First-principles data

We ran LDA on AcScTeO6 (space group P312) (remark: doubtful: it includes the strain energy of another functional's geometry) and found that its enthalpy of formation is -2.88 eV atom⁻¹. We ran r2SCAN on a neutral Ti-site vacancy (site 1 of 2) in Ti2AlN (space group R3m, rhombohedral) (supercell size: 28 atoms, reference: pure elements) and found that its E_f is 3.71 eV. We ran r2SCAN on La3Rh18Ga2Si10 (space group C2, monoclinic) (dopants far apart) and found that its DOS within ~0.4 eV of EF is 0.362 states/eV per atom and its pair interaction energy (negative = attractive) is 0.050 eV. We ran PBEsol on In substituting for Zr in ZrGe2N4 (space group Cc) (16.7% In) and found that its net spin magnetic moment per cell is 1 μ_B and its largest atomic spin magnetic moment is 0.344 μ_B. When MgZrAg (space group P4/nmm, tetragonal) is calculated with rMS-RPBEl (remark: doubtful: it includes the strain energy of another functional's geometry), the enthalpy of formation is -0.18 eV atom⁻¹. When the (110) surface of TaPt (space group P4/nmm) (9.4 Å film) is calculated with PBEsol, the electron work function is 4.77 eV. We ran PBEsol on a neutral Pd vacancy in FeCoPd2 (space group I4/mmm) (32-atom cell) and found that its DOS within ~0.4 eV of EF is 0.929 states/eV per atom, its spin polarization near the Fermi level is -64.90 %, its net spin magnetic moment per cell is 43.57 μ_B and its largest atomic spin magnetic moment is 3.049 μ_B. When HfZrVSe6 (space group R3, rhombohedral) is calculated with rev-vdW-DF2, the net spin moment is 0.13 μB per atom. When Ta at the Nb position (site 1 of 3) in Nb5Ru (space group C2/m, monoclinic) (1/20 substitution) is calculated with optB88-vdW (remark: doubtful: it includes the strain energy of another functional's geometry), the substitution energy E_sub is -0.10 eV. When a (110) surface slab of TiMoGe4 (≈8-Å-thick layer with the outermost Ge substituted by Si, indices in the ordered crystal's lattice basis) is calculated with PBEsol, the average nearest-neighbor distance is 2.521 Å, the height difference Δz between the highest and lowest atoms is 7.497 Å and the separation between a replacement atom and the closest atom in the rest of the thin film is 2.426 Å. We ran PBEsol on Ir at the Ru position in WRuNi2 (space group P4/mmm, tetragonal) (1/8 substitution) and found that its DOS within ~0.4 eV of EF is 0.772 states/eV per atom. When a neutral Al-on-Sc antisite in ScAlCl6 (space group R3, rhombohedral) (supercell size: 32 atoms, reference: pure elements) is calculated with MACE-MPA-0+D3(BJ) (machine-learned potential), the E_f is 2.48 eV.